Computed values

We ran AM05 on CsCoCl3 (space group P63/mmc) (spins ferromagnetic) and found that its net magnetic moment μ is 0.60 μB per atom. When trigonal Rb<sub>4</sub>CoAuC<sub>4</sub> (space group P-3m1) is calculated with DFT-PBE, the net magnetic moment μ is 0.03 μB per atom. We ran DFT (LDA) on hexagonal FeSe (biaxially strained by +1.5% in the (0001) plane, cell otherwise fixed) and found that its net magnetic moment μ is 1.16 μB per atom. When trigonal Co<sub>10</sub>NiCu (space group P3m1) (-1.6% biaxial strain parallel to (0001)) is calculated with DFT-PBE (remark: doubtful), the net magnetic moment μ is 1.42 μB per atom. We ran PBE+U on BaCoV3O8 (space group R-3m) and found that its net magnetic moment μ is 0.46 μB per atom. We ran DFT-PBE on tetragonal Cr<sub>2</sub>NiP (space group I-4) and found that its net magnetic moment μ is 0.00 μB per atom. When rhombohedral VFeO<sub>3</sub> (space group R3) (using the CrFeO<sub>3</sub> cell parameters) is calculated with DFT-PBE, the net magnetic moment μ is 0.00 μB per atom. In the lab, unstrained VFeO3 (phase not stated) shows a saturation moment per atom of 0.03 μB (4.2 K, at 11 kG, weak net moment, vibrating coil magnetometer). We ran DFT-PBE on cubic BaSrDyTaO<sub>6</sub> (space group F-43m) and found that its net magnetic moment μ is 0.50 μB per atom. We ran DFT (LDA) on hexagonal WReTe<sub>4</sub> (space group P-6m2) and found that its net magnetic moment μ is 0.00 μB per atom. We ran DFT-r2SCAN on tetragonal CaMn<sub>2</sub>F<sub>8</sub> (space group I422) and found that its net magnetic moment μ is 0.00 μB per atom. When MnPSe3 (space group R-3) is calculated with DFT-HSE06, the net magnetic moment μ is 0.00 μB per atom. We ran DFT-PBE on trigonal Ta<sub>2</sub>NbMoCo<sub>8</sub> (space group P3m1) (+0.8% biaxial strain parallel to (0001)) (remark: doubtful) and found that its net magnetic moment μ is 0.45 μB per atom. We ran WC on tetragonal WCrO<sub>6</sub> (space group P4/mmm) (biaxially strained by -3% in the (001) plane, cell otherwise fixed) and found that its net magnetic moment μ is 0.02 μB per atom. When tetragonal TiNbO<sub>4</sub> (space group I-4m2) (+1.2% biaxial strain parallel to (001)) is calculated with rSCAN, the net magnetic moment μ is 0.11 μB per atom. When trigonal LiPtCrF<sub>6</sub> (space group P-31c) is calculated with DFT-r2SCAN, the net magnetic moment μ is 0.11 μB per atom. We ran DFT-r2SCAN on orthorhombic FeCoPt<sub>2</sub> (space group Pmmm) and found that its net magnetic moment μ is 1.49 μB per atom.